DFT-r2SCAN gives Sc3Si5 (No. 43) an enthalpy of formation of -0.62 eV/atom. In experiments on Sc3Si5 (AlB2 type, P6/mmm), the formation enthalpy is -569 kJ/mol, or -0.737 eV/atom (298 K).